Task: estimate the r2SCAN meta-GGA result for Mn3Ni (Pmm2).
Answer: surface energy γ of the lowest-energy face in its most stable termination 1.83 J m-2 and Φ (lowest-energy face, lowest-energy termination) 4.05 eV

Q: What does r2SCAN meta-GGA give for Ta2N (P-31m)?
A: The surface energy γ of the lowest-energy face in its most stable termination is 2.41 J m-2 and the Φ (lowest-energy face, lowest-energy termination) is 4.13 eV.

Task: estimate the r2SCAN meta-GGA result for monoclinic yttrium zirconium nitride YZr3N4 (C2/m).
Answer: surface energy γ of the lowest-energy face in its most stable termination 1.48 J m-2 and Φ (lowest-energy face, lowest-energy termination) 1.86 eV

Task: estimate the rev-vdW-DF2 result for hexagonal BaPt intermetallic (P63/mmc).
Answer: surface energy γ of the lowest-energy face in its most stable termination 0.62 J m-2 and Φ (lowest-energy face, lowest-energy termination) 2.49 eV

Task: estimate the r2SCAN meta-GGA result for monoclinic scandium rhenium oxide ScRe2O6 (P21/c).
Answer: surface energy γ of the lowest-energy face in its most stable termination 0.93 J m-2 and Φ (lowest-energy face, lowest-energy termination) 6.73 eV

Task: estimate the r2SCAN meta-GGA result for rhombohedral Hf2NiAl3 intermetallic (R-3m).
Answer: surface energy γ of the lowest-energy face in its most stable termination 1.60 J m-2 and Φ (lowest-energy face, lowest-energy termination) 4.33 eV

Q: What does r2SCAN meta-GGA give for orthorhombic iridium germanide Ir4Ge (Cmmm)?
A: The surface energy γ of the lowest-energy face in its most stable termination is 0.85 J m-2 and the Φ (lowest-energy face, lowest-energy termination) is 5.00 eV.

Task: estimate the r2SCAN meta-GGA result for hexagonal barium copper silicide BaCuSi (P63/mmc).
Answer: surface energy γ of the lowest-energy face in its most stable termination 0.32 J m-2 and Φ (lowest-energy face, lowest-energy termination) 2.30 eV